First-principles data

DFT-r2SCAN run on SrPd₄As₂ [Cmmm], spin-orbit: if heavy finished: r2SCAN square-wire resistivity ρ (w = 8 nm, T = 300 K, any SOC correction included) = 58.4 uOhm cm